Relaxed structures from a DFT study of Ta(NMe2)5 adsorbed on fluorinated rutile SnO2(110), with 4.7 terminal F and 4.7 bridging F per nm²

They can include metastable forms and reference structures, such as a clean host or a free molecule. Learned potentials proposed many of the starting structures, and made any amorphous part.

A slab (C10F24H30N5O84Sn48Ta), relaxed in r2SCAN+rVV10 with the first 78 atoms held:
202
Lattice="11.7086 0 0 4.0184 10.9974 0 0 0 38" pbc="T T F"
F 2.622 1.834 5.001
F 5.241 3.667 5.001
F 7.865 5.499 5.001
F 10.487 7.33 5.001
F 13.108 9.16 5.001
F 4.019 10.996 5
F 7.162 0.92 5.77
F 9.783 2.751 5.77
F 12.404 4.586 5.769
F 3.317 6.419 5.77
F 5.939 8.251 5.77
F 8.559 10.085 5.769
Sn 11.705 0.003 6.897
Sn 2.618 1.837 6.897
Sn 5.239 3.67 6.898
Sn 7.86 5.502 6.898
Sn 10.481 7.336 6.897
Sn 13.102 9.168 6.897
O 9.626 0.186 7.003
O 4.697 1.655 7.011
O 12.247 2.019 7.004
O 7.318 3.487 7.01
O 3.159 3.853 7.006
O 9.939 5.321 7.011
O 5.781 5.686 7.006
O 12.559 7.154 7.012
O 8.402 7.519 7.005
O 3.473 8.987 7.01
O 11.023 9.352 7.005
O 6.094 10.82 7.011
Sn 5.851 0.004 7.1
Sn 8.472 1.837 7.101
Sn 11.093 3.67 7.098
Sn 13.714 5.503 7.1
Sn 4.627 7.336 7.1
Sn 7.248 9.169 7.099
O 7.161 0.921 8.353
O 9.782 2.755 8.352
O 12.402 4.587 8.352
O 3.316 6.42 8.352
O 5.937 8.254 8.352
O 8.558 10.087 8.352
O 11.704 0.006 8.982
O 2.617 1.838 8.983
O 5.239 3.671 8.984
O 7.86 5.503 8.984
O 10.481 7.336 8.983
O 13.102 9.17 8.983
Sn 1.308 0.92 10.277
Sn 3.929 2.753 10.277
Sn 6.55 4.586 10.278
Sn 9.171 6.419 10.278
Sn 11.792 8.252 10.277
Sn 14.413 10.085 10.277
O 9.217 0.771 10.363
Sn 7.162 0.921 10.416
O 5.106 1.071 10.364
O 11.839 2.604 10.364
Sn 9.783 2.753 10.415
O 7.727 2.903 10.363
O 2.751 4.437 10.364
Sn 12.404 4.586 10.414
O 10.348 4.736 10.364
O 5.373 6.27 10.362
Sn 3.317 6.42 10.415
O 12.969 6.569 10.362
O 7.994 8.103 10.363
Sn 5.938 8.252 10.415
O 3.882 8.402 10.363
O 10.614 9.936 10.362
Sn 8.559 10.085 10.415
O 6.503 10.235 10.362
O 11.706 0.004 11.594
O 2.618 1.837 11.595
O 5.239 3.671 11.595
O 7.86 5.504 11.595
O 10.482 7.336 11.595
O 13.102 9.169 11.594
O 7.161 0.92 12.468
O 9.78 2.752 12.468
O 12.405 4.588 12.464
O 3.316 6.419 12.466
O 5.935 8.251 12.464
O 8.56 10.086 12.468
Sn 11.702 0.005 13.623
Sn 2.62 1.836 13.623
Sn 5.238 3.67 13.627
Sn 7.858 5.499 13.624
Sn 10.482 7.338 13.624
Sn 13.101 9.168 13.627
O 9.645 0.153 13.714
O 4.676 1.687 13.715
O 12.271 1.986 13.72
O 7.293 3.516 13.711
O 3.184 3.817 13.721
O 9.915 5.355 13.723
O 5.803 5.65 13.719
O 12.537 7.188 13.718
O 8.425 7.483 13.723
O 3.447 9.021 13.72
O 11.047 9.322 13.711
O 6.069 10.851 13.72
Sn 5.858 0.009 13.777
Sn 8.464 1.831 13.777
Sn 11.094 3.671 13.771
Sn 13.715 5.503 13.778
Sn 4.625 7.335 13.779
Sn 7.246 9.166 13.771
O 7.161 0.92 15.126
O 9.773 2.745 15.088
O 12.403 4.585 15.091
O 3.316 6.419 15.096
O 5.937 8.252 15.091
O 8.567 10.093 15.089
O 11.682 0.02 15.709
O 2.638 1.819 15.709
O 5.253 3.649 15.719
O 7.86 5.471 15.708
O 10.479 7.367 15.708
O 13.086 9.188 15.719
Sn 1.306 0.92 16.933
Sn 3.922 2.756 16.948
Sn 9.17 6.419 16.921
Sn 14.416 10.082 16.948
Sn 6.544 4.587 16.96
Sn 11.795 8.25 16.96
O 11.86 2.568 17.086
Sn 9.79 2.76 17.136
O 2.769 4.405 17.095
O 10.324 4.769 17.068
O 5.395 6.234 17.106
O 12.944 6.603 17.105
O 8.014 8.069 17.069
O 3.861 8.432 17.094
Sn 8.548 10.078 17.137
O 6.479 10.269 17.086
O 9.224 0.738 17.19
Sn 7.16 0.92 17.226
O 5.096 1.102 17.189
O 7.693 2.92 17.185
Sn 12.402 4.587 17.167
Sn 3.315 6.419 17.172
Sn 5.936 8.25 17.167
O 10.646 9.918 17.186
F 2.595 1.846 18.301
F 5.209 3.672 18.317
F 7.873 5.527 18.293
F 10.466 7.311 18.293
F 13.13 9.165 18.317
F 4.035 10.99 18.301
F 9.828 2.821 19.063
F 12.379 4.573 19.086
F 3.314 6.419 19.09
F 5.959 8.265 19.086
F 8.507 10.02 19.063
F 7.159 0.923 19.278
H 7.814 3.289 19.745
H 10.519 9.555 19.748
H 6.502 4.464 20.105
H 11.834 8.382 20.107
H 3.568 0.756 20.197
H 10.751 1.096 20.202
H 4.776 2.074 20.16
H 13.561 10.775 20.161
C 7.298 3.838 20.526
C 11.038 9.008 20.529
C 10.088 0.472 20.802
C 4.229 1.38 20.799
H 8.028 4.533 20.969
H 10.31 8.312 20.974
H 10.129 3.114 21.248
H 8.203 9.736 21.246
H 3.602 1.983 21.474
N 6.773 2.95 21.526
N 11.563 9.898 21.527
H 14.732 10.866 21.478
N 5.146 0.566 21.562
N 9.171 1.285 21.565
Ta 7.158 0.925 21.746
H 5.051 4.11 21.872
H 13.288 8.743 21.872
C 9.828 2.465 22.082
C 8.504 10.384 22.08
C 5.894 3.665 22.422
C 12.444 9.185 22.423
H 10.743 2.193 22.624
H 7.59 10.659 22.622
H 9.165 3.022 22.744
H 9.167 9.828 22.742
H 6.43 4.499 22.9
H 11.912 8.35 22.901
H 5.494 3.017 23.198
H 12.843 9.834 23.198
N 7.155 0.926 23.731
H 9.248 0.878 23.997
H 5.062 0.978 23.992
C 5.973 0.915 24.58
C 8.335 0.936 24.583
H 5.935 -0.001 25.184
H 8.369 1.85 25.191
H 8.315 0.085 25.277
H 5.994 1.764 25.277

A slab (C10F24H30N5O84Sn48Ta), relaxed in r2SCAN+rVV10 with the first 78 atoms held:
202
Lattice="11.7086 0 0 4.0184 10.9974 0 0 0 38" pbc="T T F"
F 2.622 1.834 5.001
F 5.241 3.667 5.001
F 7.865 5.499 5.001
F 10.487 7.33 5.001
F 13.108 9.16 5.001
F 4.019 10.996 5
F 7.162 0.92 5.77
F 9.783 2.751 5.77
F 12.404 4.586 5.769
F 3.317 6.419 5.77
F 5.939 8.251 5.77
F 8.559 10.085 5.769
Sn 11.705 0.003 6.897
Sn 2.618 1.837 6.897
Sn 5.239 3.67 6.898
Sn 7.86 5.502 6.898
Sn 10.481 7.336 6.897
Sn 13.102 9.168 6.897
O 9.626 0.186 7.003
O 4.697 1.655 7.011
O 12.247 2.019 7.004
O 7.318 3.487 7.01
O 3.159 3.853 7.006
O 9.939 5.321 7.011
O 5.781 5.686 7.006
O 12.559 7.154 7.012
O 8.402 7.519 7.005
O 3.473 8.987 7.01
O 11.023 9.352 7.005
O 6.094 10.82 7.011
Sn 5.851 0.004 7.1
Sn 8.472 1.837 7.101
Sn 11.093 3.67 7.098
Sn 13.714 5.503 7.1
Sn 4.627 7.336 7.1
Sn 7.248 9.169 7.099
O 7.161 0.921 8.353
O 9.782 2.755 8.352
O 12.402 4.587 8.352
O 3.316 6.42 8.352
O 5.937 8.254 8.352
O 8.558 10.087 8.352
O 11.704 0.006 8.982
O 2.617 1.838 8.983
O 5.239 3.671 8.984
O 7.86 5.503 8.984
O 10.481 7.336 8.983
O 13.102 9.17 8.983
Sn 1.308 0.92 10.277
Sn 3.929 2.753 10.277
Sn 6.55 4.586 10.278
Sn 9.171 6.419 10.278
Sn 11.792 8.252 10.277
Sn 14.413 10.085 10.277
O 9.217 0.771 10.363
Sn 7.162 0.921 10.416
O 5.106 1.071 10.364
O 11.839 2.604 10.364
Sn 9.783 2.753 10.415
O 7.727 2.903 10.363
O 2.751 4.437 10.364
Sn 12.404 4.586 10.414
O 10.348 4.736 10.364
O 5.373 6.27 10.362
Sn 3.317 6.42 10.415
O 12.969 6.569 10.362
O 7.994 8.103 10.363
Sn 5.938 8.252 10.415
O 3.882 8.402 10.363
O 10.614 9.936 10.362
Sn 8.559 10.085 10.415
O 6.503 10.235 10.362
O 11.706 0.004 11.594
O 2.618 1.837 11.595
O 5.239 3.671 11.595
O 7.86 5.504 11.595
O 10.482 7.336 11.595
O 13.102 9.169 11.594
O 7.162 0.919 12.465
O 9.783 2.753 12.465
O 12.402 4.588 12.465
O 3.315 6.422 12.465
O 5.937 8.254 12.465
O 8.558 10.084 12.465
Sn 11.706 0.006 13.624
Sn 2.619 1.839 13.627
Sn 5.238 3.671 13.629
Sn 7.858 5.503 13.628
Sn 10.479 7.335 13.625
Sn 13.102 9.169 13.623
O 9.65 0.154 13.713
O 4.674 1.689 13.713
O 12.271 1.988 13.713
O 7.293 3.521 13.712
O 3.183 3.821 13.712
O 9.914 5.353 13.714
O 5.802 5.653 13.713
O 12.535 7.187 13.714
O 8.423 7.484 13.714
O 3.449 9.021 13.713
O 11.046 9.317 13.713
O 6.071 10.854 13.714
Sn 5.85 0.004 13.774
Sn 8.472 1.838 13.773
Sn 11.093 3.671 13.775
Sn 13.713 5.503 13.773
Sn 4.626 7.337 13.774
Sn 7.247 9.169 13.777
O 7.163 0.919 15.089
O 9.78 2.755 15.091
O 12.404 4.587 15.091
O 3.313 6.422 15.089
O 5.935 8.252 15.092
O 8.56 10.086 15.092
O 11.709 0.008 15.707
O 2.621 1.843 15.713
O 5.238 3.671 15.716
O 7.853 5.499 15.713
O 10.475 7.334 15.707
O 13.101 9.17 15.705
Sn 1.312 0.924 16.946
Sn 9.163 6.418 16.946
Sn 11.787 8.252 16.933
Sn 14.415 10.087 16.933
Sn 3.93 2.755 16.957
Sn 6.545 4.587 16.958
O 9.242 0.74 17.108
O 5.086 1.103 17.108
O 11.857 2.57 17.1
O 7.699 2.932 17.103
O 2.776 4.41 17.104
O 10.326 4.772 17.101
O 5.389 6.239 17.11
O 12.941 6.602 17.107
O 8.012 8.07 17.098
O 3.855 8.435 17.101
O 10.638 9.904 17.101
O 6.481 10.269 17.097
Sn 7.16 0.921 17.158
Sn 9.779 2.761 17.162
Sn 12.404 4.581 17.161
Sn 3.315 6.421 17.158
Sn 5.936 8.255 17.165
Sn 8.557 10.085 17.164
F 2.616 1.839 18.308
F 5.237 3.671 18.315
F 7.859 5.503 18.309
F 10.466 7.343 18.298
F 13.101 9.169 18.295
F 4.026 10.996 18.299
F 7.187 0.899 19.09
F 9.764 2.768 19.085
F 12.42 4.572 19.085
F 3.284 6.444 19.09
F 5.923 8.261 19.087
F 8.566 10.083 19.085
H 9.428 0.476 19.803
H 12.745 6.861 19.797
H 11.741 8.241 20.327
H 14.441 10.087 20.333
C 10 0.049 20.63
C 12.165 7.281 20.622
H 10.825 0.742 20.842
H 11.342 6.583 20.823
H 3.735 7.741 21.044
H 9.693 9.165 21.044
H 10.733 10.585 21.031
H 4.774 9.161 21.063
H 7.984 1.562 21.256
H 2.466 5.765 21.257
C 4.293 8.406 21.698
C 10.172 9.919 21.682
N 13.017 7.429 21.786
N 13.158 10.894 21.787
C 8.474 1.135 22.137
C 13.679 6.19 22.137
H 5.112 7.846 22.171
H 9.351 10.479 22.151
H 9.206 1.872 22.494
H 12.945 5.452 22.487
N 3.445 9.024 22.7
N 11.014 9.298 22.687
H 9.791 7.583 22.822
Ta 13.084 9.161 22.769
H 4.667 10.739 22.849
H 7.733 0.966 22.92
H 2.706 6.357 22.924
C 10.229 8.359 23.465
C 4.225 9.961 23.486
H 9.391 8.872 23.957
H 5.06 9.446 23.983
H 10.836 7.872 24.23
H 15.321 10.445 24.249
N 13.076 9.159 24.751
H 14.489 7.618 24.948
H 11.66 10.7 24.94
C 13.875 8.268 25.57
C 12.267 10.047 25.566
H 13.235 7.644 26.208
H 14.545 8.838 26.23
H 11.591 9.475 26.216
H 12.9 10.668 26.213

A slab (C10F24H30N5O84Sn48Ta), relaxed in r2SCAN+rVV10 with the first 78 atoms held:
202
Lattice="11.7086 0 0 4.0184 10.9974 0 0 0 38" pbc="T T F"
F 2.622 1.834 5.001
F 5.241 3.667 5.001
F 7.865 5.499 5.001
F 10.487 7.33 5.001
F 13.108 9.16 5.001
F 4.019 10.996 5
F 7.162 0.92 5.77
F 9.783 2.751 5.77
F 12.404 4.586 5.769
F 3.317 6.419 5.77
F 5.939 8.251 5.77
F 8.559 10.085 5.769
Sn 11.705 0.003 6.897
Sn 2.618 1.837 6.897
Sn 5.239 3.67 6.898
Sn 7.86 5.502 6.898
Sn 10.481 7.336 6.897
Sn 13.102 9.168 6.897
O 9.626 0.186 7.003
O 4.697 1.655 7.011
O 12.247 2.019 7.004
O 7.318 3.487 7.01
O 3.159 3.853 7.006
O 9.939 5.321 7.011
O 5.781 5.686 7.006
O 12.559 7.154 7.012
O 8.402 7.519 7.005
O 3.473 8.987 7.01
O 11.023 9.352 7.005
O 6.094 10.82 7.011
Sn 5.851 0.004 7.1
Sn 8.472 1.837 7.101
Sn 11.093 3.67 7.098
Sn 13.714 5.503 7.1
Sn 4.627 7.336 7.1
Sn 7.248 9.169 7.099
O 7.161 0.921 8.353
O 9.782 2.755 8.352
O 12.402 4.587 8.352
O 3.316 6.42 8.352
O 5.937 8.254 8.352
O 8.558 10.087 8.352
O 11.704 0.006 8.982
O 2.617 1.838 8.983
O 5.239 3.671 8.984
O 7.86 5.503 8.984
O 10.481 7.336 8.983
O 13.102 9.17 8.983
Sn 1.308 0.92 10.277
Sn 3.929 2.753 10.277
Sn 6.55 4.586 10.278
Sn 9.171 6.419 10.278
Sn 11.792 8.252 10.277
Sn 14.413 10.085 10.277
O 9.217 0.771 10.363
Sn 7.162 0.921 10.416
O 5.106 1.071 10.364
O 11.839 2.604 10.364
Sn 9.783 2.753 10.415
O 7.727 2.903 10.363
O 2.751 4.437 10.364
Sn 12.404 4.586 10.414
O 10.348 4.736 10.364
O 5.373 6.27 10.362
Sn 3.317 6.42 10.415
O 12.969 6.569 10.362
O 7.994 8.103 10.363
Sn 5.938 8.252 10.415
O 3.882 8.402 10.363
O 10.614 9.936 10.362
Sn 8.559 10.085 10.415
O 6.503 10.235 10.362
O 11.706 0.004 11.594
O 2.618 1.837 11.595
O 5.239 3.671 11.595
O 7.86 5.504 11.595
O 10.482 7.336 11.595
O 13.102 9.169 11.594
O 7.163 0.919 12.468
O 9.782 2.751 12.468
O 12.407 4.587 12.464
O 3.318 6.419 12.467
O 5.937 8.25 12.465
O 8.562 10.085 12.468
Sn 11.704 0.003 13.625
Sn 2.623 1.835 13.625
Sn 5.24 3.668 13.628
Sn 7.861 5.498 13.623
Sn 10.484 7.337 13.623
Sn 13.105 9.167 13.627
O 9.647 0.152 13.712
O 4.68 1.686 13.711
O 12.275 1.985 13.724
O 7.295 3.515 13.715
O 3.187 3.817 13.723
O 9.918 5.353 13.723
O 5.806 5.647 13.721
O 12.539 7.188 13.72
O 8.427 7.482 13.724
O 3.45 9.018 13.721
O 11.05 9.32 13.716
O 6.071 10.85 13.723
Sn 5.86 0.008 13.776
Sn 8.466 1.83 13.776
Sn 11.097 3.67 13.771
Sn 13.717 5.503 13.779
Sn 4.628 7.333 13.779
Sn 7.248 9.166 13.772
O 7.164 0.918 15.127
O 9.772 2.744 15.089
O 12.402 4.59 15.091
O 3.319 6.417 15.097
O 5.944 8.244 15.092
O 8.573 10.09 15.089
O 11.676 0.018 15.71
O 2.654 1.818 15.711
O 5.258 3.644 15.724
O 7.867 5.471 15.71
O 10.478 7.36 15.709
O 13.09 9.189 15.722
Sn 1.312 0.918 16.926
Sn 9.174 6.415 16.927
Sn 3.93 2.756 16.962
Sn 6.551 4.585 16.956
Sn 11.797 8.245 16.952
Sn 14.419 10.076 16.96
O 11.874 2.572 17.054
Sn 9.803 2.745 17.135
O 2.777 4.4 17.106
O 10.319 4.759 17.094
O 5.398 6.234 17.099
O 12.95 6.597 17.096
O 8.028 8.072 17.096
O 3.863 8.432 17.105
Sn 8.545 10.086 17.135
O 6.474 10.26 17.053
O 9.221 0.725 17.186
Sn 7.165 0.915 17.224
O 5.11 1.109 17.186
O 7.707 2.917 17.212
Sn 12.406 4.585 17.167
Sn 3.32 6.416 17.173
Sn 5.942 8.247 17.168
O 10.64 9.912 17.206
F 0.022 0.01 18.298
F 2.605 1.825 18.302
F 5.239 3.685 18.328
F 7.854 5.538 18.299
F 10.497 7.286 18.294
F 13.106 9.146 18.325
F 9.935 2.71 19.056
F 12.385 4.569 19.087
F 3.317 6.419 19.092
F 5.962 8.266 19.087
F 8.415 10.124 19.056
F 7.164 0.901 19.296
H 6.93 3.463 20.029
H 8.58 4.148 20.027
H 9.726 8.637 20.019
H 11.39 9.285 20.012
H 9.874 0.854 20.055
H 4.486 0.954 20.09
H 4.093 2.695 20.226
H 14.34 10.121 20.169
C 7.776 3.754 20.65
C 10.544 9.006 20.638
C 10.058 0.025 20.734
C 4.317 1.776 20.781
H 10.945 0.269 21.339
H 10.253 3.208 21.26
H 7.445 4.572 21.307
H 10.865 8.172 21.282
H 8.086 9.598 21.258
H 3.413 1.55 21.366
N 8.247 2.639 21.431
N 10.104 10.122 21.436
Ta 7.185 0.868 21.646
N 5.457 1.983 21.646
H 13.245 8.684 21.648
N 12.93 10.763 21.575
H 5.145 4.057 21.81
C 9.518 2.957 22.037
C 8.826 9.826 22.037
C 13.131 9.54 22.327
C 5.267 3.173 22.45
H 9.899 2.126 22.623
H 8.462 10.66 22.631
H 9.422 3.837 22.689
H 8.903 8.938 22.682
H 14.055 9.596 22.918
H 4.349 3.093 23.049
H 12.292 9.348 22.995
H 6.115 3.336 23.115
N 7.223 0.846 23.662
H 9.308 0.662 23.88
H 5.146 1.009 23.957
C 8.417 0.802 24.484
C 6.057 0.855 24.524
H 8.526 1.731 25.06
H 9.992 10.905 25.074
H 12.376 10.975 25.207
H 6.138 1.656 25.272

A slab (C10F24H30N5O84Sn48Ta), relaxed in r2SCAN+rVV10 with the first 78 atoms held:
202
Lattice="11.7086 0 0 4.0184 10.9974 0 0 0 38" pbc="T T F"
F 2.622 1.834 5.001
F 5.241 3.667 5.001
F 7.865 5.499 5.001
F 10.487 7.33 5.001
F 13.108 9.16 5.001
F 4.019 10.996 5
F 7.162 0.92 5.77
F 9.783 2.751 5.77
F 12.404 4.586 5.769
F 3.317 6.419 5.77
F 5.939 8.251 5.77
F 8.559 10.085 5.769
Sn 11.705 0.003 6.897
Sn 2.618 1.837 6.897
Sn 5.239 3.67 6.898
Sn 7.86 5.502 6.898
Sn 10.481 7.336 6.897
Sn 13.102 9.168 6.897
O 9.626 0.186 7.003
O 4.697 1.655 7.011
O 12.247 2.019 7.004
O 7.318 3.487 7.01
O 3.159 3.853 7.006
O 9.939 5.321 7.011
O 5.781 5.686 7.006
O 12.559 7.154 7.012
O 8.402 7.519 7.005
O 3.473 8.987 7.01
O 11.023 9.352 7.005
O 6.094 10.82 7.011
Sn 5.851 0.004 7.1
Sn 8.472 1.837 7.101
Sn 11.093 3.67 7.098
Sn 13.714 5.503 7.1
Sn 4.627 7.336 7.1
Sn 7.248 9.169 7.099
O 7.161 0.921 8.353
O 9.782 2.755 8.352
O 12.402 4.587 8.352
O 3.316 6.42 8.352
O 5.937 8.254 8.352
O 8.558 10.087 8.352
O 11.704 0.006 8.982
O 2.617 1.838 8.983
O 5.239 3.671 8.984
O 7.86 5.503 8.984
O 10.481 7.336 8.983
O 13.102 9.17 8.983
Sn 1.308 0.92 10.277
Sn 3.929 2.753 10.277
Sn 6.55 4.586 10.278
Sn 9.171 6.419 10.278
Sn 11.792 8.252 10.277
Sn 14.413 10.085 10.277
O 9.217 0.771 10.363
Sn 7.162 0.921 10.416
O 5.106 1.071 10.364
O 11.839 2.604 10.364
Sn 9.783 2.753 10.415
O 7.727 2.903 10.363
O 2.751 4.437 10.364
Sn 12.404 4.586 10.414
O 10.348 4.736 10.364
O 5.373 6.27 10.362
Sn 3.317 6.42 10.415
O 12.969 6.569 10.362
O 7.994 8.103 10.363
Sn 5.938 8.252 10.415
O 3.882 8.402 10.363
O 10.614 9.936 10.362
Sn 8.559 10.085 10.415
O 6.503 10.235 10.362
O 11.706 0.004 11.594
O 2.618 1.837 11.595
O 5.239 3.671 11.595
O 7.86 5.504 11.595
O 10.482 7.336 11.595
O 13.102 9.169 11.594
O 7.161 0.921 12.465
O 9.784 2.756 12.465
O 12.402 4.59 12.466
O 3.314 6.424 12.466
O 5.936 8.256 12.467
O 8.556 10.085 12.466
Sn 11.707 0.007 13.624
Sn 2.619 1.839 13.628
Sn 5.238 3.671 13.629
Sn 7.858 5.503 13.628
Sn 10.479 7.336 13.624
Sn 13.102 9.17 13.621
O 9.65 0.155 13.71
O 4.674 1.689 13.718
O 12.272 1.989 13.711
O 7.294 3.52 13.716
O 3.183 3.82 13.712
O 9.913 5.354 13.718
O 5.803 5.653 13.712
O 12.535 7.188 13.72
O 8.423 7.485 13.712
O 3.449 9.023 13.72
O 11.046 9.318 13.709
O 6.072 10.855 13.718
Sn 5.849 0.003 13.772
Sn 8.473 1.838 13.769
Sn 11.094 3.672 13.777
Sn 13.713 5.503 13.776
Sn 4.627 7.338 13.777
Sn 7.247 9.169 13.78
O 7.166 0.916 15.087
O 9.783 2.748 15.091
O 12.406 4.581 15.095
O 3.319 6.416 15.09
O 5.94 8.25 15.098
O 8.563 10.084 15.096
O 11.706 0.021 15.709
O 2.619 1.845 15.716
O 5.235 3.674 15.718
O 7.849 5.505 15.714
O 10.466 7.346 15.706
O 13.093 9.184 15.702
Sn 9.162 6.42 16.946
Sn 11.79 8.252 16.928
Sn 14.417 10.088 16.927
Sn 1.31 0.928 16.952
Sn 3.926 2.759 16.959
Sn 6.543 4.591 16.958
O 9.24 0.742 17.127
Sn 7.158 0.925 17.15
O 5.086 1.105 17.11
O 11.856 2.575 17.127
O 7.696 2.933 17.103
O 2.77 4.409 17.114
O 10.321 4.772 17.085
O 5.388 6.241 17.119
O 12.943 6.606 17.079
O 8.012 8.074 17.121
O 3.855 8.437 17.085
O 10.64 9.905 17.119
O 6.481 10.272 17.101
Sn 9.778 2.765 17.158
Sn 12.4 4.593 17.172
Sn 3.312 6.423 17.158
Sn 5.933 8.257 17.174
Sn 8.554 10.088 17.167
F 2.619 1.838 18.314
F 5.24 3.667 18.318
F 7.861 5.5 18.311
F 10.488 7.323 18.294
F 13.12 9.16 18.292
F 4.021 10.992 18.301
F 7.173 0.899 19.093
F 9.738 2.798 19.086
F 12.379 4.635 19.093
F 3.263 6.449 19.083
F 5.895 8.28 19.095
F 8.575 10.101 19.094
H 9.404 0.407 19.721
H 11 9.657 19.789
H 11.968 8.292 20.433
C 10.01 0.244 20.619
H 10.811 0.993 20.594
H 10.187 8.322 20.568
C 11.103 8.928 20.602
H 14.47 10.243 20.587
H 3.406 7.594 20.898
H 7.851 1.827 21.039
H 6.007 0.236 21.241
H 13.007 6.395 21.342
N 9.188 0.412 21.79
H 9.282 2.503 21.797
C 8.544 1.695 21.882
C 3.375 7.91 21.945
N 11.188 9.605 21.87
H 9.121 9.921 21.956
C 10.059 10.486 22.046
H 3.94 8.835 22.054
C 12.966 6.831 22.348
N 13.701 8.089 22.394
H 3.865 7.134 22.545
H 11.919 6.979 22.615
H 8.001 1.79 22.824
H 13.405 6.105 23.044
Ta 12.981 9.806 22.997
H 10.098 10.982 23.015
H 11.046 1.305 23.062
H 0.768 0.383 23.554
C 11.443 0.638 23.825
N 14.646 10.448 23.944
H 10.56 8.267 23.983
N 11.867 9.781 24.645
H 4.504 9.275 24.738
H 11.488 1.188 24.776
C 10.739 8.889 24.859
C 15.183 9.571 24.976
H 14.584 8.663 25.07
H 9.821 9.457 25.062
H 8.905 0.294 25.658
H 10.92 8.234 25.721
C 12.067 10.635 25.804
H 7.162 0.259 25.986
H 15.199 10.072 25.954
H 12.236 10.035 26.71
